rhombohedral InAl6P4As3 [R3m], substitutional S on the P site (site 3 of 4), 1-in-12 replacement by HSE06 (remark: doubtful: it includes the strain energy of another functional's geometry) → substitution energy 0.75 eV